crystal	space group	method	bulk modulus (Reuss bound) at 300 K calculated with r²SCAN [GPa]	measured
BaB2C5	C2	r2SCAN, Reuss's bound at 300 K	99.8	-
rocksalt zirconium carbide	Fm-3m	r2SCAN, Reuss's bound at 300 K	224	bulk modulus 206 GPa (298 K)
Sn3Si	F-43m	r2SCAN, Reuss's bound at 300 K	49	-
ErGa3	Pm-3m	r2SCAN, Reuss's bound at 300 K	71.5	-